First-principles data

r2SCAN predicts that the (20-1) surface of Sr2Cu2HfS5 (C2/m) (ending in half a plane of HfS2 over Cu, from the bulk band edges) has an electron affinity (EA) of 5.07 eV.

r²SCAN+rVV10 with HSE06 band edges predicts that Mg vacancy in MgCd2ZnSe4 (I-4) (in the growth that favours it most) (remark: further charges may be stable) has a ΔHf (EF = E_VBM + Eg/2) of 1.62 eV.

HSE06 gives Mg on Hf's site next to Ta on Hf's site in HfO2 (Pca21) (remark: the host may rearrange around Mg_Hf–Ta_Hf(+1)) a metastable (+1/0) defect level above the top of the valence band of 1.48 eV and a metastable (+1/0) defect level below the bottom of the conduction band of 4.60 eV.

HSE06 gives the (11-20) surface of CsNiBr3 (P63/mmc) (ending in Br over CsNiBr, from the bulk band edges) an electron affinity (EA) of 3.45 eV.

r2SCAN gives a monoclinic Ba4Ga2O7(010) slab (P2_1/c) (top layer Ba, then Ba2O) a perpendicular relaxation of the outermost barium atoms away from the slab's central plane of -0.18 Å.

r2SCAN predicts that a λ-lanthanum orthoborate(101) slab (top layer 2 O, then La, from the bulk band edges) has a VBM depth below vacuum of 5.88 eV.

HSE06 gives an orthorhombic BaLa2Te4(100) slab (Cmcm) (top layer BaLa2Te4, then BaLa2Te4, from the bulk band edges) a VBM depth below vacuum of 5.49 eV.

r2SCAN gives a tetragonal AgBS2(103) slab (I-42d) (top layer half a layer of S, then Ag, from the bulk band edges) an electron affinity (EA) of 3.62 eV.